1. IrNi5 [P-62m, no. 189], V(Ir)^0, Ir-rich limit, 36-atom supercell: BEEF-vdW (remark: doubtful: it includes the strain energy of another functional's geometry) E_f 1.17 eV
2. K2TlSbCl6 [R3, no. 146], Si(Sb), 1 in every 4 substituted: PBEsol unit cell dimension a 7.524 angstrom, lattice parameter c 19.26 angstrom, avg. dopant–NN distance (6 neighbors) 2.376 angstrom, change in average atomic volume -3.946 %